Calculated properties

twofold-coordinated N with a dangling bond (bonded to two Si) near the Si2N2O/Si(001) interface, 0.9 Å into the amorphous Si2N2O from interface 1, total charge 0, reaction: N• + H2 → N-H + H | r2SCAN + harmonic transition-state theory (remark: one path at one site in one model; the released atom ends up bonded, not free; an end point may not be fully relaxed; more than one step, with one saddle converged; the path dips below its start; only H's modes are counted; no tunnelling; not checked against measurements) | H/D KIE for the forward step at 125 °C: 3.0 | H/D KIE for the forward step at 400 °C: 2.3
oxygen vacancy near the a-Al2O3/a-In3GaZn2O8 interface, 0.4 Å into the amorphous Al2O3 from interface 1, total charge +1, reaction: H in the O vacancy → the vacancy + H on a nearby anion | r2SCAN + harmonic transition-state theory (remark: one path at one site in one model; only H's modes are counted; no tunnelling; not checked against measurements) | H/D KIE for the forward step at 125 °C: 1.7 | H/D KIE for the forward step at 400 °C: 1.5 | kinetic isotope effect on the reverse rate constant, k_H/k_D, at 125 °C: 4.3 | kinetic isotope effect on the reverse rate constant, k_H/k_D, at 400 °C: 2.4
regular Si–Si pair bond in the near-interface region of Si4O5N2 on Si(001), 1.0 Å into the Si from interface 1, total charge 0, reaction: among the atoms of Si-Si + HCl, a step that breaks Si-Si and Cl-H and forms Si-H, Si-Cl and Si-H | r2SCAN + harmonic transition-state theory (remark: one path at one site in one model; a more direct path may be much lower; only H's modes are counted; no tunnelling; not checked against measurements) | H/D KIE for the forward step at 125 °C: 2.4 | H/D KIE for the forward step at 400 °C: 1.8 | kinetic isotope effect on the reverse rate constant, k_H/k_D, at 125 °C: 2.0 | kinetic isotope effect on the reverse rate constant, k_H/k_D, at 400 °C: 1.6
a regular Ga-O bond near the interface of amorphous Al2O3 on amorphous InGaZnO4, 1.1 Å into the amorphous InGaZnO4 from interface 2, total charge 0, reaction: Ga-O + H2 → Ga-H + H-O | r2SCAN + harmonic transition-state theory (remark: one path at one site in one model; may include a change elsewhere in the stack; the bonds that change differ from those named; only H's modes are counted; no tunnelling; not checked against measurements) | H/D KIE for the forward step at 125 °C: 2.3 | H/D KIE for the forward step at 400 °C: 2.0 | kinetic isotope effect on the reverse rate constant, k_H/k_D, at 125 °C: 2.6 | kinetic isotope effect on the reverse rate constant, k_H/k_D, at 400 °C: 1.9